{"compound": "LaYAl2", "space_group": "Amm2, No. 38", "method": "r2SCAN meta-GGA", "e-ph coupling constant": 0.391, "average distance an electron travels between collisions at room temperature [nm]": 3.507}
{"compound": "NiGe2", "space_group": "Pnnm, No. 58", "method": "r2SCAN meta-GGA", "e-ph coupling constant": 0.405, "average distance an electron travels between collisions at room temperature [nm]": 7.948}
{"compound": "Y2ZnSi2", "space_group": "Immm, No. 71", "method": "r2SCAN meta-GGA", "e-ph coupling constant": 0.623, "average distance an electron travels between collisions at room temperature [nm]": 3.657}
{"compound": "VSi", "space_group": "P213", "system": "on the lattice of WSi", "method": "r2SCAN meta-GGA", "e-ph coupling constant": 0.406, "average distance an electron travels between collisions at room temperature [nm]": 4.201}
{"compound": "VRh2Cu", "space_group": "Ama2, No. 40", "system": "on the lattice of VRh2Pt", "method": "DFT (PBEsol)", "e-ph coupling constant": 0.306, "average distance an electron travels between collisions at room temperature [nm]": 5.194}
{"compound": "CaYPt2", "space_group": "Fm-3m", "method": "DFT (PBEsol)", "e-ph coupling constant": 0.222, "average distance an electron travels between collisions at room temperature [nm]": 16.48}
{"compound": "Zr2TiSi6", "space_group": "C222, No. 21", "method": "r2SCAN meta-GGA", "e-ph coupling constant": 0.462, "average distance an electron travels between collisions at room temperature [nm]": 6.535}
{"compound": "MgSi", "space_group": "Cmcm, No. 63", "method": "DFT (PBEsol)", "e-ph coupling constant": 0.536, "average distance an electron travels between collisions at room temperature [nm]": 8.606}
{"compound": "TiW3", "space_group": "Immm", "method": "DFT (PBEsol)", "e-ph coupling constant": 0.318, "average distance an electron travels between collisions at room temperature [nm]": 10.15}
{"compound": "MgLaCd2", "space_group": "Fm-3m, No. 225", "method": "DFT (PBEsol)", "e-ph coupling constant": 0.324, "average distance an electron travels between collisions at room temperature [nm]": 9.336}
{"compound": "ScHf3N4", "space_group": "Cmmm, No. 65", "method": "DFT (PBEsol)", "e-ph coupling constant": 0.545, "average distance an electron travels between collisions at room temperature [nm]": 7.506}
{"compound": "HfTaZrSi6", "space_group": "P2, No. 3", "system": "on the lattice of HfTaVSi6", "method": "DFT (PBEsol)", "e-ph coupling constant": 0.240, "average distance an electron travels between collisions at room temperature [nm]": 17.29}
{"compound": "CoZnSi", "space_group": "P21/m, No. 11", "system": "on the lattice of CoAlSi", "method": "r2SCAN meta-GGA", "e-ph coupling constant": 0.247, "average distance an electron travels between collisions at room temperature [nm]": 8.580}
{"compound": "TaGeSi", "space_group": "C2/c", "method": "r2SCAN meta-GGA", "e-ph coupling constant": 0.388, "average distance an electron travels between collisions at room temperature [nm]": 7.812}
{"compound": "Zr3Ga", "space_group": "Pm-3m, No. 221", "method": "r2SCAN meta-GGA", "remark": "doubtful: two programs disagree under PBEsol", "e-ph coupling constant": 0.466}
{"compound": "YScIrZn", "space_group": "F-43m, No. 216", "method": "r2SCAN meta-GGA", "e-ph coupling constant": 0.429, "average distance an electron travels between collisions at room temperature [nm]": 5.938}
{"compound": "Pt2RhZn", "space_group": "Pmm2, No. 25", "method": "r2SCAN meta-GGA", "e-ph coupling constant": 0.739, "average distance an electron travels between collisions at room temperature [nm]": 3.113}
{"compound": "Ru3Ir", "space_group": "Pmm2, No. 25", "system": "on the lattice of Ru3Ni", "method": "DFT (PBEsol)", "e-ph coupling constant": 0.356, "average distance an electron travels between collisions at room temperature [nm]": 10.31}
{"compound": "ZrSe", "space_group": "P63/mmc, No. 194", "method": "DFT (PBEsol)", "remark": "doubtful", "e-ph coupling constant": 0.406}
{"compound": "Y2ScIn2", "space_group": "Immm, No. 71", "method": "r2SCAN meta-GGA", "e-ph coupling constant": 0.370, "average distance an electron travels between collisions at room temperature [nm]": 3.135}
{"compound": "Ta3Pt", "space_group": "Pm-3n", "method": "r2SCAN meta-GGA", "remark": "doubtful", "e-ph coupling constant": 1.282, "average distance an electron travels between collisions at room temperature [nm]": 1.074}
{"compound": "MgTiPtCu", "space_group": "F-43m, No. 216", "system": "on the lattice of MgTiPtPd", "method": "DFT (PBEsol)", "e-ph coupling constant": 0.575, "average distance an electron travels between collisions at room temperature [nm]": 2.432}
{"compound": "EuGe2-type BaSi2", "system": "-2.4% uniaxial strain along [11-20]", "method": "DFT (PBEsol)", "e-ph coupling constant": 0.397, "average distance an electron travels between collisions at room temperature [nm]": 8.191}
{"compound": "V4C3", "space_group": "Cmmm, No. 65", "method": "r2SCAN meta-GGA", "e-ph coupling constant": 0.494, "average distance an electron travels between collisions at room temperature [nm]": 3.967}
{"compound": "D03 Mg3Y", "space_group": "Fm-3m", "method": "DFT (PBEsol)", "e-ph coupling constant": 0.259, "average distance an electron travels between collisions at room temperature [nm]": 10.40}
{"compound": "Cu7Ge", "space_group": "Fm-3m, No. 225", "system": "+0.75% shear strain between [110] and [001]", "method": "r2SCAN meta-GGA", "e-ph coupling constant": 0.206, "average distance an electron travels between collisions at room temperature [nm]": 19.50}
{"compound": "MoAlB MAB phase", "space_group": "Cmcm", "method": "DFT (PBEsol)", "e-ph coupling constant": 0.200, "average distance an electron travels between collisions at room temperature [nm]": 12.12}
{"compound": "WC-type NbN", "system": "+4.5% shear strain between [11-20] and [1-100]", "method": "r2SCAN meta-GGA", "remark": "doubtful", "e-ph coupling constant": 0.072, "average distance an electron travels between collisions at room temperature [nm]": 35.39, "experiment": "unstrained NbN (phase not stated): electron–phonon coupling constant = 0.95 (femtosecond pump-probe reflectivity)"}
{"compound": "Ag3Al", "space_group": "Pmm2", "system": "on the lattice of Ag3In", "method": "DFT (PBEsol)", "remark": "doubtful: the cells may differ in a second way, such as a distortion that only some of them made, so their differences needn't come from the stated change", "e-ph coupling constant": 0.427, "average distance an electron travels between collisions at room temperature [nm]": 12.44}
{"compound": "ordered Ta2W0.5Mo0.5Ru", "space_group": "Amm2, No. 38", "method": "r2SCAN meta-GGA", "e-ph coupling constant": 0.181, "average distance an electron travels between collisions at room temperature [nm]": 20.35}
{"compound": "HfTa2W3", "space_group": "Amm2, No. 38", "method": "r2SCAN meta-GGA", "e-ph coupling constant": 0.616, "average distance an electron travels between collisions at room temperature [nm]": 5.699}
{"compound": "ordered Mo0.375W0.625", "space_group": "Pmm2, No. 25", "system": "on the lattice of Nb3W5", "method": "DFT (PBEsol)", "e-ph coupling constant": 0.309, "average distance an electron travels between collisions at room temperature [nm]": 8.420}